Formula & Space group & Case & Functional & Remark & Result \\
\hline
bare monoclinic HfO2(-111) & - & C atom (in C9H17HfN2; bonded to H, 2 C and Hf; one of 5 alike) of the adsorbed product of the step HfCp(NMe2)3 → Hf(C5H5)(NMe2)2* + NMe2*, coverage 0.76 per nm² & r2SCAN ΔSCF on r2SCAN+rVV10 geometries & not checked against measurements; the product may have lower forms & C 1s binding energy shift relative to C bonded to H, 2 C and Hf in gas-phase HfCp(NMe2)3 0.04 eV \\
bare Cu$_{2}$O(111) surface & - & C atom (bonded to 3 C and Ru; one of 2 alike) of intact adsorbed Ru(EtCp)2, coverage 0.81 per nm² & PBEsol ΔSCF on r2SCAN+rVV10 geometries & not checked against measurements; another termination may be more stable; the surface is metastable, as it has a lower form; less sure, as electrons probably drifted into a level that the hole pulls down & core-level C 1s binding-energy shift (relative to C bonded to 3 C and Ru in gaseous Ru(EtCp)2) 0.20 eV \\
bare Mo(110) & - & C atom (bonded to O and Co, and to 3 Mo of the surface; one of 2 alike) of intact adsorbed Co(CO)3(NO), coverage 0.89 per nm² & r2SCAN ΔSCF on r2SCAN+rVV10 geometries & not checked against measurements & C 1s CLS with the bare substrate's work function added, vs. gaseous Co(CO)$_{3}$(NO) (C site bonded to O and Co) -4.52 eV; initial-state part of the C 1s shift (relative to C bonded to O and Co in gaseous Co(CO)3(NO), after adding the adsorbate-free surface's work function) -0.62 eV; final-state (screening) part of the C 1s shift (relative to C bonded to O and Co in gaseous Co(CO)3(NO), after adding the adsorbate-free surface's work function) -3.90 eV \\
bare Ru(0001) & - & C atom (bonded to H, 2 C and Pt) of intact adsorbed Pt(MeCp)Me3, coverage 0.99 per nm² & r2SCAN ΔSCF on r2SCAN+rVV10 geometries & not checked against measurements; partly dissociated, with a bond stretched by over 18%; at best metastable, as a reacted form is lower & core-level C 1s binding-energy shift (relative to C bonded to H, 2 C and Pt in gaseous Pt(MeCp)Me3, 1.41, 1.43 and 2.33 Å from its heavy neighbours, after adding the adsorbate-free surface's work function) -1.40 eV; initial-state part of the C 1s shift (relative to C bonded to H, 2 C and Pt in gaseous Pt(MeCp)Me3, 1.41, 1.43 and 2.33 Å from its heavy neighbours, after adding the adsorbate-free surface's work function) 0.91 eV; final-state (screening) part of the C 1s shift (relative to C bonded to H, 2 C and Pt in gaseous Pt(MeCp)Me3, 1.41, 1.43 and 2.33 Å from its heavy neighbours, after adding the adsorbate-free surface's work function) -2.31 eV \\
Pt(111)-(2×2)-O (θ = 1/4, fcc sites) & - & C atom (in C8H10O2Ru; bonded to O and Ru, and to Pt of the surface; one of 2 alike) of the adsorbed product of the step Ru(dmbd)(CO)3 → Ru(dmbd)(CO)2* + CO* (dmbd = 2,3-dimethylbutadiene), coverage 0.94 per nm² & PBEsol ΔSCF on r2SCAN+rVV10 geometries & not checked against measurements; the program warned about the relaxation's electronic state; the product may have lower forms & C 1s core-level shift (work function of the adsorbate-free surface added) with respect to C bound to O and Ru in gaseous Ru(dmbd)(CO)$_{3}$ -1.43 eV \\
gaseous acetaldehyde (MeCHO) & - & C atom (bonded to H, O and C), isolated molecule & all-electron r2SCAN ΔSCF on r2SCAN+rVV10 geometries & - & shift in C 1s core ionisation energy relative to carbon attached to 4 H in CH$_{4}$ gas 3.19 eV \\
anatase TiO$_{2}$(001) hydroxylated to 4.7 terminal OH groups/nm² & - & C atom (in C9H24N3Ti; bonded to 3 H and C; one of 3 alike) of the adsorbed product of the step O-H* + Ti(NEtMe)4 → O-Ti(NEtMe)3* + HNEtMe, coverage 0.78 per nm² & PBEsol ΔSCF on r2SCAN+rVV10 geometries & not checked against measurements; the real surface's full reconstruction is left out; the product may have lower forms & core-level C 1s binding-energy shift (relative to C bonded to 3 H and C in gaseous Ti(NEtMe)4) -0.20 eV \\
hydroxylated monoclinic ZrO2(001), with 7.5 bridging OH per nm² & - & C atom (in C5H7O2; bonded to 3 H and C; one of 2 alike) of reacted acetylacetone (enol) (split into C5H7O2 (on Zr) and H (on O)), coverage 0.93 per nm² & HSE06 ΔSCF on r2SCAN+rVV10 geometries & not checked against measurements; other products may be lower & carbon 1s core-level shift relative to C bonded to 3 H and C in acetylacetone vapour, averaged over 2 such atoms -1.23 eV \\
MgO with a hydroxylated (111) face carrying bridging OH at an areal density of 13.1 nm⁻² & - & C atom (bonded to 3 H and N; C-N 1.45 Å; one of 6 alike) of intact adsorbed Hf(NMe2)4, coverage 1.09 per nm² & HSE06 ΔSCF on r2SCAN+rVV10 geometries & not checked against measurements & C 1s binding-energy shift relative to gas-phase Hf(NMe2)4 (C bonded to 3 H and N), averaged over 8 atoms of this kind -1.87 eV \\
amorphous InGaZnO4 with 6.9 OH per nm² & - & C atom (in CH3Ga; bonded to 3 H and Ga) of the adsorbed product of the step O-H* + O-GaMe2* → (O)2GaMe* + CH4 (earlier: GaMe3 binds at O-H and loses Me as CH4), coverage 0.86 per nm² & HSE06 ΔSCF on r2SCAN+rVV10 geometries & not checked against measurements; one small patch, and a learned potential made the glass; the surface is metastable, as it has a lower form; the product may have lower forms & E$_{B}$(C 1s) − E$_{B}$(C 1s, C bonded to 3 H and Ga in gas-phase GaMe3) -0.90 eV \\
4H-SiC & P63mc & As on Si's site next to F on C's site, 4H polytype, charge 0, on the Si site with 4 C at 1.89 to 1.90 Å and the C site with 4 Si at 1.89 Å, atom: C with 3 Si at 1.86 to 1.90 Å and 1 As at 2.00 Å, 2.0 Å from the defect & HSE06 ΔSCF on r2SCAN geometries & such values missed their lab check & C 1s BE shift referenced to the same crystallographic site in the pristine host 0.23 eV; C 1s XPS chemical shift vs. the mean of all carbon sites in the defect-free crystal 0.26 eV \\
adsorbate-free W(110) & - & C atom (bonded to 2 C and F, and to W of the surface; one of 2 alike) of intact adsorbed hexafluorobutadiene, coverage 0.88 per nm² & PBEsol ΔSCF on r2SCAN+rVV10 geometries & not checked against measurements; at best metastable, as a reacted form is lower & core-level C 1s binding-energy shift (relative to C bonded to 2 C and F in gaseous C4F6, after adding the adsorbate-free surface's work function) -3.17 eV \\
NH$_{2}$- and NH-covered beta-phase Si$_{3}$N$_{4}$(0001) (6.0 and 6.0 per nm², respectively) & - & C atom (in C5H4F3O2, which has no bond to the surface; bonded to O and 2 C; one of 2 alike) of reacted trifluoroacetylacetone (enol) (split into C5H4F3O2 (with no bond to the surface) and H (on N)), coverage 0.67 per nm² & PBEsol ΔSCF on r2SCAN+rVV10 geometries & not checked against measurements; other products may be lower & core-level C 1s binding-energy shift (relative to C bonded to O and 2 C in gaseous Htfac, C-O 1.24 Å, C-C 1.41 to 1.54 Å) -2.81 eV \\
adsorbate-free Co(0001) & - & C atom (bonded to 3 H and C) of intact adsorbed Pt(MeCp)Me3, coverage 1.19 per nm² & PBEsol ΔSCF on r2SCAN+rVV10 geometries & not checked against measurements; at best metastable, as a reacted form is lower & core-level C 1s binding-energy shift (relative to C bonded to 3 H and C in gaseous Pt(MeCp)Me3, after adding the adsorbate-free surface's work function) -0.66 eV \\
clean Si-Co-Si trilayer-terminated CoSi$_{2}$(111) & - & C atom (in C8H21N2Si; bonded to 2 H, N and C; one of 4 alike) of reacted SiH2(NEt2)2 (split into C8H21N2Si (on Co and Si) and H (on Co)), coverage 0.91 per nm² & PBEsol ΔSCF on r2SCAN+rVV10 geometries & not checked against measurements; other products may be lower & core-level C 1s binding-energy shift (relative to C bonded to 2 H, N and C in gaseous SiH2(NEt2)2, after adding the adsorbate-free surface's work function) -0.02 eV \\
bare GaN(10-10) & - & C atom (in C2H5; bonded to 2 H and C, and to Ga of the surface; one of 2 alike) of reacted AlEt3 (split into C2H5Al (on Ga and N) and 2 × C2H5 (on Ga)), coverage 1.01 per nm² & HSE06 ΔSCF on r2SCAN+rVV10 geometries & not checked against measurements; other products may be lower & binding-energy shift ΔE$_{B}$ of the C 1s level relative to C with 2 H, C and Al as neighbors in gaseous Et3Al -0.83 eV \\
low-cristobalite SiO$_{2}$ (101) facet terminated by single silanols at 4.9/nm² & - & C atom (in C8H13HfO; bonded to 3 H and C) of the adsorbed product of the step O-H* + Hf(MeCp)2Me(OMe) → O-Hf(MeCp)Me(OMe)* + MeCpH, coverage 0.61 per nm² & PBEsol ΔSCF on r2SCAN+rVV10 geometries & not checked against measurements; the product may have lower forms & core-level C 1s binding-energy shift (relative to C bonded to 3 H and C in gaseous Hf(MeCp)2Me(OMe)) 0.31 eV \\
dimerized Ge(100) (2×1) with a monolayer of H, one on each dimer atom & - & C atom (in CH3; bonded to 3 H, and to Ge of the surface) of reacted InMe3 (split into C2H6In (on Ge) and CH3 (on Ge)), coverage 0.78 per nm² & PBEsol ΔSCF on r2SCAN+rVV10 geometries & not checked against measurements; other products may be lower & ΔE$_{B}$(C 1s) relative to gas-phase TMIn (C bound to 3 H and In) -0.41 eV \\
nitrided SiO2 on the polar faces of 4H-SiC & - & C atom (bonded to 1 O at 1.43 Å and 3 Si at 1.91 to 1.95 Å; 3.1 Å from the defect's centre; 0.8 Å into the 4H-SiC from the interface at the C face (000-1) of 4H-SiC) at interstitial H (charge +1; 0.1 Å into the amorphous SiO2 from the interface at the C face (000-1) of 4H-SiC) in a stack & PBEsol ΔSCF on HSE06 geometries & atoms' shifts narrowly missed their lab check; one small model of the interface & C 1s XPS peak shift toward higher binding energy relative to the mean line inside defect-free 4H-SiC 2.74 eV; initial-state contribution to the C 1s core-level shift relative to the mean line position inside defect-free 4H-SiC 2.53 eV; final-state term of ΔBE(C 1s) vs. avg. BE inside defect-free 4H-SiC 0.21 eV \\
bare α-Al2O3(1-102) & - & C atom (bonded to 2 H, O and C) of intact adsorbed EtOH, coverage 0.82 per nm² & HSE06 ΔSCF on r2SCAN+rVV10 geometries & not checked against measurements & C 1s BE shift vs. the C bonded to C, O and 2 H in ethanol vapour 0.04 eV \\
TiN(111), with a full layer of NH in the places of the next N & - & C atom (in C2H5Zn; bonded to 3 H and C) of the adsorbed product of the step N-H* + ZnEt2 → N-ZnEt* + C2H6, coverage 1.08 per nm² & r2SCAN ΔSCF on r2SCAN+rVV10 geometries & not checked against measurements; an idealized termination; the product may have lower forms; the hole is probably overscreened in this small cell & C 1s core-level shift vs. C bonded to 3 H and C in gaseous DEZ (adsorbate-free surface work function added) -2.06 eV; final-state (screening) part of the C 1s shift (relative to C bonded to 3 H and C in gaseous ZnEt2, after adding the adsorbate-free surface's work function) -1.42 eV \\
adsorbate-free Ta(110) & - & C atom (in C2H4; bonded to H and C, and to 3 Ta of the surface) of reacted GaEt3 (split into C2H5Ga (on Ta), C2H5 (on Ta), C2H4 (on Ta) and H (on Ta)), coverage 0.81 per nm² & r2SCAN ΔSCF on r2SCAN+rVV10 geometries & not checked against measurements; other products may be lower & core-level C 1s binding-energy shift (relative to C bonded to 2 H, C and Ga in gaseous GaEt3, after adding the adsorbate-free surface's work function) -1.12 eV; initial-state part of the C 1s shift (relative to C bonded to 2 H, C and Ga in gaseous GaEt3, after adding the adsorbate-free surface's work function) 2.31 eV; final-state (screening) part of the C 1s shift (relative to C bonded to 2 H, C and Ga in gaseous GaEt3, after adding the adsorbate-free surface's work function) -3.43 eV \\
adsorbate-free Cu(110) & - & C atom (in C2H5; bonded to 3 H and C) of the adsorbed product of the step ZnEt2 → ZnEt* + Et*, coverage 0.93 per nm² & r2SCAN ΔSCF on r2SCAN+rVV10 geometries & not checked against measurements; the product may have lower forms & C 1s core-level shift vs. C bonded to 3 H and C in gaseous DEZ (adsorbate-free surface work function added) -1.71 eV; initial-state part of the C 1s shift (relative to C bonded to 3 H and C in gaseous ZnEt2, after adding the adsorbate-free surface's work function) 0.58 eV; final-state (screening) part of the C 1s shift (relative to C bonded to 3 H and C in gaseous ZnEt2, after adding the adsorbate-free surface's work function) -2.29 eV \\
amorphous Si$_{2}$N$_{2}$O with surface densities of 1.7 NH$_{2}$, 3.4 OH and 3.4 NH per nm² & - & C atom (bonded to H and 2 C) of intact adsorbed hexafluoroacetylacetone (enol), coverage 0.85 per nm² & PBEsol ΔSCF on r2SCAN+rVV10 geometries & not checked against measurements; one small patch, and a learned potential made the glass; the surface is metastable, as it has a lower form; at best metastable, as a reacted form is lower & ΔE$_{B}$(C 1s) relative to C bound to H and 2 C in gaseous H(hfac) -2.18 eV \\